{"formula": "bare Cu(111) slab", "case": "reaction HfCp(NMe2)3 → Hf(C5H5)(NMe2)2* + NMe2* (HfCp(NMe2)3 = (cyclopentadienyl)tris(dimethylamido)hafnium) at a full inhibitor layer of 3-hexyne (bound by hexyne → C6H9* + ½ H2; 2.7 per nm²), less one molecule per cell,, supercell area of 1.48 nm²", "xc": "r2SCAN+rVV10", "remark": "not checked against measurements; an unconfirmed saddle; the inhibitors move aside, over an unknown barrier", "transition-state energy (relative to the separated reactants) [eV]": 0.76, "activation barrier (from the adsorbed state) [eV]": 1.76, "shift of the transition-state energy by the inhibitor (inhibited less uninhibited surface, each at its best site) [eV]": 1.53}
{"formula": "bare Mo(110)", "case": "reaction Ru(EtCp)2 → C14H17Ru* + H* (by C-H scission; Ru(EtCp)2 = bis(ethylcyclopentadienyl)ruthenium) at a full inhibitor layer of butanethiol (bound by BuSH → C4H9S* + ½ H2; 5.9 per nm²), less one molecule per cell,, 1.54 nm² cell", "xc": "r2SCAN+rVV10", "remark": "not checked against measurements; an unconfirmed saddle; the inhibitors move aside, over an unknown barrier", "transition-state energy (relative to the separated reactants) [eV]": 1.15, "activation barrier (from the adsorbed state) [eV]": 1.84, "shift of the transition-state energy by the inhibitor (inhibited less uninhibited surface, each at its best site) [eV]": 4.24}
{"formula": "bare Ru(0001) slab", "case": "reaction AlEt3 → AlEt2* + Et* (AlEt3 = triethylaluminium) at a full inhibitor layer of (dimethylamino)trimethylsilane (bound by SiMe3(NMe2) → SiC5H14N* + ½ H2; 1.9 per nm²), less one molecule per cell,, supercell area of 1.57 nm²", "xc": "optB88-vdW//r2SCAN+rVV10", "remark": "not checked against measurements", "transition-state energy (relative to the separated reactants) [eV]": -2.07, "activation barrier (from the adsorbed state) [eV]": 0.04}
{"formula": "a-Si3N4 with 4.3 NH2/nm² and 4.3 NH/nm²", "case": "reaction [C2H3O2]* + RuCp2 → C5H5* + [C2H3O2]Ru(C5H5) (RuCp2 = bis(cyclopentadienyl)ruthenium) at a full inhibitor layer of acetic acid (bound by AcOH + NH2* → C2H3O2* + NH3; 4.3 per nm²), less one molecule per cell,, supercell area of 1.16 nm²", "xc": "ωB97M-V//r2SCAN+rVV10", "remark": "not checked against measurements; from a constrained structure, not a true saddle; its edge-sharing tetrahedra may be unusually reactive; one patch of a glass that a learned potential made; the slab has a lower form", "transition-state energy (relative to the separated reactants) [eV]": 4.09, "activation barrier (from the adsorbed state) [eV]": 5.08}